r2SCAN+rVV10 predicts that polar orthorhombic HfO$_2$ (space group 29) with cation-site Mg at 3.12% and compensating O vacancies on 1.56% of the O sublattice (epitaxially strained to the (001) plane of the polar phase at +3% biaxial strain, in its own lowest-energy orientation, single Hf$_{31}$MgO$_{63}$ SQS) has an average Bader charge of Mg of 1.77 e, an average Bader charge of Hf of 2.73 e and an average Bader charge of O of -1.37 e.